Calculated properties

Q: What does at 1064 nm, r2SCAN carried to HSE06's gap by Miller's rule give for RbTaO2(OH)2 in P31m (wavelength: 1064)?
A: The max. d_eff (phase-matched, λ = 1064 nm) is 0.46 pm/V, the NLO FOM d²/n³ (phase-matched, 1064 nm) is 0.04 pm²/V², the powder SHG coefficient at 1064 nm is 3.64 pm/V and the maximum second-order NLO coefficient d with the second harmonic co-polarized with the 1064 nm pump is 7.11 pm/V.